First-principles data

At the MACE-MPA-0 (machine-learned potential) level, ZnHgCd2S4 (Cm, no. 8) shows a formation energy of -0.5 eV per atom.
According to PBEsol, Nb2Ta2C5 (Cm, no. 8) (under biaxial strain of -1.2% in the (001) plane) has a volume of 12 Å³ per atom.